DFT results

## Ga dangling bond (backed by two As and one O) with added F near the interface of Al2O3 on Ga-terminated GaAs(001), in the GaAs layer, 0.5 Å from its lower cation-terminated (001) boundary with Al2O3 (interface 2)
HISS results
remark: one site in one model; shallow levels aren't counted; a lower structure may be missing
charge state with the lowest formation energy at every Fermi level in the GaAs gap: 0.00 e